First-principles data

Li9Sb2As (space group Immm) was studied in r2SCAN (remark: doubtful), where its static dielectric constant equals 21.8. Within PBEsol, lithium zinc phosphate (space group I$\bar{4}$) is found to have a static dielectric constant of 5.7. Sr$_{5}$N$_{2}$Se$_{2}$ (space group C2/m) was studied in PBEsol (remark: doubtful), where its static dielectric constant equals 19.1. Within PBEsol, Na4In4As3P (space group P1) (remark: doubtful) is found to have a static dielectric constant of 20.0.